First-principles data

Within PBEsol, the (010) surface of orthorhombic cobalt nickel boride CoNiB₂ in Amm2 (t_film = 8.6 Å) is found to have a mean distance to the closest neighbouring atom of 1.914 angstrom, a film thickness (nucleus to nucleus) of 7.098 angstrom and a shortest interatomic distance of 1.746 angstrom. The (010) surface of orthorhombic Ga₃PAs₂ in Imm2 (t_film = 11.8 Å) was studied in PBEsol, where its mean distance to the closest neighbouring atom equals 2.380 angstrom, its film thickness (nucleus to nucleus) equals 10.36 angstrom and its shortest interatomic distance equals 2.328 angstrom. Within PBEsol, the (110) surface of B2 TiZn in Pm3̄m (t_film = 4.4 Å) (remark: doubtful) is found to have a mean distance to the closest neighbouring atom of 2.604 angstrom and a shortest interatomic distance of 2.554 angstrom. An ultrathin sheet of monoclinic TiSnS₂Se₂ in P2/m (2 layers thick) was studied in PBE+D3(BJ), where its mean distance to the closest neighbouring atom equals 2.519 angstrom, its separation of the outermost nuclei along the surface normal equals 9.126 angstrom and its average interlayer spacing equals 5.869 angstrom. Within PBEsol, the (100) surface of orthorhombic Cu₂GeTe₃ in Imm2 (t_film = 6.4 Å) is found to have a mean distance to the closest neighbouring atom of 2.512 angstrom, a film thickness (nucleus to nucleus) of 4.741 angstrom and a shortest interatomic distance of 2.479 angstrom. Within PBE, the (112̄0) surface of rhombohedral scandium aluminum oxide ScAlO₃ in R3c (t_film = 10.2 Å) is found to have a mean distance to the closest neighbouring atom of 1.898 angstrom, a film thickness (nucleus to nucleus) of 9.294 angstrom and a shortest interatomic distance of 1.809 angstrom. Within PBEsol, the (112̄0) surface of rhombohedral BiAlO₃ in R3c (t_film = 5.4 Å) is found to have a mean distance to the closest neighbouring atom of 1.867 angstrom, a film thickness (nucleus to nucleus) of 3.838 angstrom and a shortest interatomic distance of 1.755 angstrom. A (001) slab of titanium silicide TiSi (thickness ≈ 10 Å, Al substituted for the outermost Si) was studied in PBEsol, where its mean distance to the closest neighbouring atom equals 2.483 angstrom, its separation of the outermost nuclei along the surface normal equals 9.610 angstrom and its distance from a substituted site to the nearest host atom in the film equals 2.500 angstrom. Within PBE+D3(BJ), a sheet of InGaSe2 in P3m1 (3 layers) is found to have a mean distance to the closest neighbouring atom of 2.572 angstrom, a separation of the outermost nuclei along the surface normal of 21.43 angstrom and an average interlayer spacing of 8.152 angstrom. The (100) surface of cristobalite-type AlPO₄ in I4̄ (t_film = 5.1 Å) was studied in PBE, where its mean distance to the closest neighbouring atom equals 1.586 angstrom, its film thickness (nucleus to nucleus) equals 2.366 angstrom and its shortest interatomic distance equals 1.542 angstrom. The (001) surface of rock-salt ScN in Fm-3m (11.2 Å film) was studied in PBEsol, where its mean distance to the closest neighbouring atom equals 2.188 angstrom, its film thickness (nucleus to nucleus) equals 8.847 angstrom and its shortest interatomic distance equals 2.166 angstrom. Within rev-vdW-DF2, a sheet of Ge2C3 in R3m (1 layer) is found to have a mean distance to the closest neighbouring atom of 1.807 angstrom, a separation of the outermost nuclei along the surface normal of 12.14 angstrom and an a of 2.907 angstrom. The (111) surface of L12 La₃In in Pm3̄m (t_film = 14.7 Å) was studied in PBE, where its mean distance to the closest neighbouring atom equals 3.464 angstrom, its film thickness (nucleus to nucleus) equals 11.70 angstrom and its shortest interatomic distance equals 3.397 angstrom. Within PBEsol, the (101̄0) surface of wurtzite MgO in P6₃mc (t_film = 5.7 Å) is found to have a mean distance to the closest neighbouring atom of 1.897 angstrom, a film thickness (nucleus to nucleus) of 3.670 angstrom and a shortest interatomic distance of 1.885 angstrom. Within PBE, the (110) surface of cubic vanadium cobalt silicide VCo₂Si in Fm3̄m (t_film = 8.0 Å) is found to have a mean distance to the closest neighbouring atom of 2.382 angstrom, a film thickness (nucleus to nucleus) of 6.091 angstrom and a shortest interatomic distance of 2.301 angstrom. Within PBEsol, the (111) surface of cubic Mo in Im3̄m (t_film = 4.5 Å) is found to have a mean distance to the closest neighbouring atom of 2.451 angstrom, a film thickness (nucleus to nucleus) of 3.097 angstrom and a shortest interatomic distance of 2.391 angstrom. Within PBEsol, the (110) surface of orthorhombic intermetallic FePt₂Ni in Pmmm (t_film = 8.6 Å) is found to have a mean distance to the closest neighbouring atom of 2.582 angstrom, a film thickness (nucleus to nucleus) of 6.421 angstrom and a shortest interatomic distance of 2.562 angstrom. The (010) surface of monoclinic Sc₂TiSiO₇ in Cm (t_film = 8.8 Å) was studied in PBE, where its mean distance to the closest neighbouring atom equals 1.784 angstrom, its film thickness (nucleus to nucleus) equals 7.740 angstrom and its shortest interatomic distance equals 1.631 angstrom. Within r²SCAN, the (001) surface of rock-salt AgCl (t_film = 10.9 Å) is found to have a mean distance to the closest neighbouring atom of 2.742 angstrom, a film thickness (nucleus to nucleus) of 8.494 angstrom and a shortest interatomic distance of 2.714 angstrom. The (112̄0) surface of rhombohedral TaNbCN in R3m (t_film = 4.7 Å) was studied in PBEsol, where its mean distance to the closest neighbouring atom equals 2.129 angstrom, its film thickness (nucleus to nucleus) equals 3.175 angstrom and its shortest interatomic distance equals 2.065 angstrom. Within PBEsol, the (001) surface of monoclinic AgAsO₂ in C2 (t_film = 12.6 Å) is found to have a mean distance to the closest neighbouring atom of 1.899 angstrom, a film thickness (nucleus to nucleus) of 10.23 angstrom and a shortest interatomic distance of 1.716 angstrom. Within PBEsol, the (010) surface of K2BiSbTe4 in C2/m (11.2 Å film) is found to have a mean distance to the closest neighbouring atom of 3.103 angstrom, a film thickness (nucleus to nucleus) of 9.413 angstrom and a shortest interatomic distance of 2.857 angstrom. Within PBE, the (110) surface of B2 ScRu in Pm3̄m (t_film = 13.6 Å) is found to have a mean distance to the closest neighbouring atom of 2.750 angstrom, a film thickness (nucleus to nucleus) of 11.31 angstrom and a shortest interatomic distance of 2.730 angstrom. Within r2SCAN+D3(BJ), an ultrathin sheet of trigonal MoSSe in P3̄m1 (5 layers thick) is found to have a mean distance to the closest neighbouring atom of 2.446 angstrom, a separation of the outermost nuclei along the surface normal of 28.61 angstrom and an average interlayer spacing of 6.350 angstrom.